rev-vdW-DF2//PBE0-D3(BJ) predicts that the gas-phase reaction Al(CH3CH(CH2)CH3)2Br → Al(CH3CH(CH2)CH3)(CH3CHCH2)Br + CH3 (remark: not checked against measurements) has a reaction enthalpy at 298 K of 306.6 kJ/mol.
transition-state theory on r²SCAN+rVV10 (no better than guessing on published processes) gives the initial uptake of MoCl5 after the inhibitor butylphosphonic acid (100 Pa; a full layer wherever it stays) on bare Mo(110) versus amorphous TiO2 with 4.1 OH per nm² (precursor at 10 Pa) (remark: this method missed its lab check on sticking probabilities; first steps on ideal surfaces, not a film's selectivity; one patch of a glass that a learned potential made; the limits are for a further step that takes 1 s or no time; this approach missed its lab check on selectivity) a lower limit of log10 of the uptake rate on Mo(110) over that on TiO2 (250 °C) of -32.0 and a upper limit of log10 of the uptake rate on Mo(110) over that on TiO2 (250 °C) of 5.6.
transition-state theory on rev-vdW-DF2//r²SCAN+rVV10 gives the reaction SiMe3(NMe2) → SiMe3* + NMe2* (SiMe3(NMe2) = (dimethylamino)trimethylsilane) on clean TiC (100) facet (1.21 nm² periodic slab, gas held at 10 Pa) (remark: this method missed its lab check on sticking probabilities; the product can fall back, so it assumes a further step that takes 1 s) a log10 of the net rate per site in s⁻¹, ignoring competing reactions (150 °C) of -10.4, a log10 of the net rate per site in s⁻¹, ignoring competing reactions (250 °C) of -9.2, a log10 of the net rate per site in s⁻¹, ignoring competing reactions (350 °C) of -9.2 and a log10 of the net rate per site in s⁻¹, ignoring competing reactions (450 °C) of -10.0.
r²SCAN-D4//ωB97X-D3(BJ) gives the gas-phase ion-pair formation e⁻ + GeF4(NHMe2) → GeF3(NHMe2)⁺ + F⁻ + e⁻ (remark: not checked against measurements) a thermochemical threshold energy at 0 K of 8.55 eV.
r²SCAN molecular dynamics gives one impact of a neutral 6.8 eV Xe atom on pristine Pt(111) (projectile launched 45° from the normal, aimed to miss one top-layer platinum atom by 1.08 Å and another by 1.87 Å, 0 K substrate, depths taken from the highest host atom, negative above it) (remark: one trajectory, not a mean) a kinetic energy of the slab (at 1.3 fs) of 0.00 eV, a kinetic energy of the slab (at 24 fs) of 0.00 eV, a kinetic energy of the slab (at 44.4 fs) of 0.00 eV, a kinetic energy of the slab (at 64.8 fs) of 0.00 eV, a kinetic energy of the slab (at 85.7 fs) of 0.02 eV and a kinetic energy of the slab (at 108.3 fs) of 0.21 eV.
ωB97X-D3(BJ) gives the gas-phase silylation reaction TaCl5 + Si2H6 → Ta(SiH3)Cl4 + SiH3Cl a Ta-Cl distance (reacting bond in the first reactant) of 2.27 Å, a Ta-Cl Mayer bond order (reacting bond in the first reactant) of 1.22, a Hirshfeld charge on the Ta in the first reactant of 0.61 e, a Si-Si distance (reacting bond in the second reactant) of 2.33 Å, a Si-Si Mayer bond order (reacting bond in the second reactant) of 0.95 and a Hirshfeld charge on the Si at the reaction site in the second reactant of 0.2 e.
r²SCAN+rVV10//rev-vdW-DF2 predicts that the reaction vtms* → Si(CH3)2(CHCH2)* + CH3* on Cu(111) (vtms: vinyltrimethylsilane, SiC5H12) (remark: not checked against measurements) has a reaction energy (each species adsorbed separately) of 0.13 eV.
r²SCAN+rVV10 predicts that the reaction SiMe3(NMe2) → SiMe3* + NMe2* (SiMe3(NMe2) = (dimethylamino)trimethylsilane) on bare tetragonal W2N(001), of the β-Mo2N type (1.46 nm² cell) (remark: this method missed its lab check on barriers; a lower path may exist; a structure isn't fully relaxed; the slab has a lower form) has an activation barrier (from the adsorbed state) of 0.85 eV and a transition-state energy (relative to the separated reactants) of -0.91 eV.
CCSD(T)//ωB97X-D3(BJ) predicts that the removal of one chlorine atom from an isolated GeCl(OH)3 molecule to leave Ge(OH)3 (remark: not checked against measurements) has a bond dissociation energy at 0 K of 4.18 eV.
LAK on r²SCAN geometries predicts that an In atom (bonded to 6 O; 3.44 Å from the defect) at an O vacancy holding one H (charge -1; as H on metal; the missing O was bonded to 2 Ga and 1 Zn; nearest metals Ga at 1.6 Å, Zn at 1.6 Å, Ga at 1.9 Å, Zn at 3.6 Å and Ga at 3.8 Å) in non-crystalline InGaZnO4 (remark: such values missed their lab check, which had only other elements; a learned potential made the glass; metals trap two of the electrons, and in HSE06 such forms are almost never as stable as charge +1; includes a lasting rearrangement of the glass; the sign means little, as η is near 1) has a quadrupole coupling C_Q of ¹¹⁵In of -224 MHz.
r2SCAN predicts that an In atom (neighbours O at 2.09, 2.11, 2.24, 2.34 and 2.49 Å; nearest metal Zn at 2.94 Å; 1.93 Å from the defect) with the most spin in its sphere at an O vacancy (charge +1; the missing O was bonded to 1 In, 1 Ga and 1 Zn; nearest metals In at 1.9 Å, Zn at 2.2 Å, Ga at 2.8 Å, Zn at 3.1 Å and Zn at 3.3 Å) in amorphous In-Ga-Zn oxide (In:Ga:Zn = 1:1:4) (remark: not checked against measurements; a learned potential made the glass; it may ionize in a larger cell; this method's Ga and In couplings were 30 to 70% too small in two measured radicals; the isotropic part lacks core polarization; this form is never the stable one in HSE06) has an isotropic ¹¹⁵In hyperfine coupling of 3920 MHz, a principal ¹¹⁵In hyperfine value (smallest in size) of 3863 MHz, a principal ¹¹⁵In hyperfine value (middle in size) of 3865 MHz and a principal ¹¹⁵In hyperfine value (largest in size) of 4031 MHz.
PBEsol on HSE06 geometries predicts that iron at an interstitial site in alpha-Al2O3 (R-3c, No. 167) (charge +1, spin 3/2, about Ci symmetry, nucleus: O with 4 Al at 1.88 to 2.04 Å and 1 Fe at 2.06 Å, 2.06 Å from the atom with the most spin, mean of 4 alike) has an isotropic ¹⁷O hyperfine coupling a of -14.0 MHz, an axial ¹⁷O hyperfine coupling b (A∥ = a + 2b) of -2.63 MHz, a quadrupole coupling eQVzz/h of ¹⁷O of 1.45 MHz and a net spin on the atom (in its Voronoi cell) of 0.055 electrons.
r²SCAN+rVV10//rev-vdW-DF2 predicts that C2H5 on Rh(111) (slab cell with a surface area of 1.01 nm²) (remark: the slab's lower magnetic state isn't used) has a mean formation energy per adsorbate (1.0 per nm², against CH4(g) and H2(g)) of 0.95 eV, a mean formation energy per adsorbate (2.0 per nm², against CH4(g) and H2(g)) of 0.95 eV, a mean formation energy per adsorbate (3.0 per nm², against CH4(g) and H2(g)) of 0.95 eV, a mean formation energy per adsorbate (4.0 per nm², against CH4(g) and H2(g)) of 0.94 eV, a mean formation energy per adsorbate (5.0 per nm², against CH4(g) and H2(g)) of 1.00 eV and a mean formation energy per adsorbate (6.0 per nm², against CH4(g) and H2(g)) of 1.07 eV.
PBE0-D3(BJ)//ωB97X-D3(BJ) gives gaseous MoHF4 (name: tetrafluorohydridomolybdenum) (remark: not checked against measurements; lacks the spin-orbit correction) an adiabatic ionization energy (the cation is rearranged) of 9.31 eV.
RPBE predicts that a nickel monovacancy paired with a substitutional tungsten impurity at the nickel site in B31 NiSi (most stable configuration on the diffusion path) (remark: a rival form or path lies close; not checked against measurements) has a relaxation volume of 4.0 Å³.
r2SCAN gives an oxygen monovacancy paired with a substitutional aluminum impurity at the hafnium site in ferroelectric orthorhombic HfO2 (minimum-energy configuration at every charge state) (remark: not checked against measurements) a relaxation volume (charge -1, Fermi level at the valence band top) of -6.0 Å³, a relaxation volume (charge -1, Fermi level at the conduction band bottom) of -7.8 Å³, a slope of the formation energy with tensile biaxial strain in the (001) plane (charge -1, Fermi level at the valence band top) of 79 meV/% and a slope of the formation energy with tensile strain under uniaxial stress along [100] (charge -1, Fermi level at the valence band top) of 20 meV/%.
RPBE predicts that Al (remark: not checked against measurements) has a product ρλ of resistivity and mean free path (constant mean free path) of 5.09 ×10⁻¹⁶ Ω m².
scalar-relativistic r²SCAN gives the Ni + Zn system (two neutral atoms in free space) (energies in the center-of-mass system, classical scattering by the repulsive branch of the lowest state identified) (remark: not checked against measurements) a momentum-transfer cross section (at 100 eV) of 3.48 Å², a momentum-transfer cross section (at 300 eV) of 2.18 Å², a momentum-transfer cross section (at 1000 eV) of 1.15 Å² and a momentum-transfer cross section (at 3000 eV) of 0.590 Å².
r2SCAN gives one H sitting in an O vacancy of amorphous In-Ga oxide having In:Ga = 3:1 (site-averaged, Fermi level at the conduction band minimum (n-type limit), ½O2 and ½H2 references) (remark: a learned potential made the glass; not checked against measurements) a formation energy (charge +1) of 2.94 eV.
PBEsol predicts that the band of the antisymmetric Si-H stretch of SiH3 bonded to Ge (one mode per cell) at the reacting site after the step SiH4(g) → SiH3* + H* (at two bonded surface atoms (bare Ge and bare Ge)) on Si(110) surface with all other sites capped by H (1.3 nm² per periodic cell) (remark: not checked against measurements; the product may have lower forms; rough, from few k-points) has an infrared intensity (per cell, summed over both in-plane directions) of 160 km/mol.
r²SCAN+rVV10 gives the reaction Si-H + H2 → Si-H + H2 of one molecule with one Si-H bond in Si40C44H60 model of a-SiC:H at 42 at% H (at one 1.49 Å bond picked for a low transition state, with the attacked Si bonded to 1 H and 3 C, and the leaving H to 1 Si, with the molecule beside it, before it reacts) (remark: the glass is a bond-switching model) a distance from the attacked Si to the leaving H of 1.49 Å, a distance from the attacked Si to the molecule's attacking H of 3.29 Å, a distance from the molecule's attacking H to the transferred H of 0.75 Å and a distance from the leaving H to the transferred H of 2.18 Å.
optB88-vdW//rev-vdW-DF2 gives the elementary step *HI → *H + *I on the Al/Ir-terminated (110) surface of IrAl (remark: the same calculation in rev-vdW-DF2 missed its lab check; the saddle is mainly another motion than the bond's breaking) an activation barrier from the adsorbed reactant of 0.01 eV and an energy of the transition state relative to the gas-phase reactant of -0.57 eV.
r2SCAN predicts that Ru_W in a-Ni55W45 (average over sites) (remark: this method missed its lab check; a learned potential made the glass; only 1 site gave a value; sites were chosen for an easy hop of the host's atom) has an activation energy of the vacancy hop relative to W's own (barrier difference less binding) of -0.21 eV.
r²SCAN+rVV10//rev-vdW-DF2 predicts that the (100) AlNi surface (Pm-3m, No. 221) (outer planes as cut: Ni/Al/Ni/Al at depths of 0.0/1.4/2.9/4.3 Å) (remark: not checked against measurements) has a surface energy (at mid-range chemical potentials) of 3.19 J/m².